Within r2SCAN+rVV10 shifted to the HSE06 gap, rhombohedral Cs4CdCl6 in R-3c, #167 is found to have a direct absorption edge (α = 1 μm⁻¹) of 5.61 eV, a calculated onset energy in excess of the band gap E_g of 0.16 eV, a direct absorption edge (α = 10 μm⁻¹) of 6.17 eV, an α_dir(589 nm) of 0.00 per μm and a theoretical maximum power conversion efficiency of a 0.5 μm thick solar cell from direct absorption of 0.0 %.
Within r2SCAN+U shifted to the HSE06 gap, monoclinic Na2CuMnF8 in C2/m, #12 is found to have a direct absorption edge (α = 1 μm⁻¹) of 4.40 eV, a calculated onset energy in excess of the band gap E_g of 0.10 eV, a direct absorption edge (α = 10 μm⁻¹) of 4.46 eV, an α_dir(589 nm) of 0.00 per μm and a theoretical maximum power conversion efficiency of a 0.5 μm thick solar cell from direct absorption of 0.0 %.
Within r2SCAN+rVV10 shifted to the HSE06 gap, SrCdGeCl6 in P42nm is found to have a direct absorption edge (α = 1 μm⁻¹) of 4.12 eV, a calculated onset energy in excess of the band gap E_g of 0.01 eV, a direct absorption edge (α = 10 μm⁻¹) of 4.14 eV, an α_dir(589 nm) of 0.00 per μm and a theoretical maximum power conversion efficiency of a 0.5 μm thick solar cell from direct absorption of 0.0 %.
Within r2SCAN+rVV10 shifted to the HSE06 gap, triclinic C12H16O3 in P-1, #2 is found to have a direct absorption edge (α = 1 μm⁻¹) of 3.79 eV, a calculated onset energy in excess of the band gap E_g of 0.01 eV, a direct absorption edge (α = 10 μm⁻¹) of 3.80 eV, an α_dir(589 nm) of 0.00 per μm and a theoretical maximum power conversion efficiency of a 0.5 μm thick solar cell from direct absorption of 0.3 %.
Within r2SCAN+rVV10 shifted to the HSE06 gap, triclinic C22H18 in P-1, #2 is found to have a direct absorption edge (α = 1 μm⁻¹) of 4.56 eV, a calculated onset energy in excess of the band gap E_g of 0.05 eV, a direct absorption edge (α = 10 μm⁻¹) of 4.59 eV, an α_dir(589 nm) of 0.00 per μm and a theoretical maximum power conversion efficiency of a 0.5 μm thick solar cell from direct absorption of 0.0 %.
SrCa3S4 in P4/mmm was studied in r2SCAN shifted to the HSE06 gap, where its direct absorption edge (α = 1 μm⁻¹) equals 4.07 eV, its calculated onset energy in excess of the band gap E_g equals 0.65 eV, its direct absorption edge (α = 10 μm⁻¹) equals 4.25 eV, its α_dir(589 nm) equals 0.00 per μm and its theoretical maximum power conversion efficiency of a 0.5 μm thick solar cell from direct absorption equals 0.1 %.
monoclinic LaAcO2(O2) in Cm, #8 was studied in r2SCAN shifted to the HSE06 gap, where its direct absorption edge (α = 1 μm⁻¹) equals 5.48 eV, its calculated onset energy in excess of the band gap E_g equals 0.23 eV, its direct absorption edge (α = 10 μm⁻¹) equals 6.03 eV, its α_dir(589 nm) equals 0.00 per μm and its theoretical maximum power conversion efficiency of a 0.5 μm thick solar cell from direct absorption equals 0.0 %.
Bi2MoO4(TeO3)2 in C2/c was studied in r2SCAN+rVV10 shifted to the HSE06 gap, where its direct absorption edge (α = 1 μm⁻¹) equals 3.50 eV, its calculated onset energy in excess of the band gap E_g equals 0.09 eV, its direct absorption edge (α = 10 μm⁻¹) equals 3.97 eV, its α_dir(589 nm) equals 0.00 per μm and its theoretical maximum power conversion efficiency of a 0.5 μm thick solar cell from direct absorption equals 1.2 %.